According to r²SCAN, dicopper tin trisulfide [#9] has a bulk modulus of 75 GPa. According to r2SCAN+rVV10, γ-potassium nitrate has a bulk modulus of 21 GPa. According to GGA-PBE, full-Heusler Fe2TaAl has a bulk modulus of 221 GPa. At the r²SCAN level, TiIrSi [#62] shows a bulk modulus of 226 GPa.